1. Hf$_{3}$N$_{5}$TiV (space group Imm2, orthorhombic): DFT (PBE) (remark: doubtful) theoretical bandgap energy 0.00 eV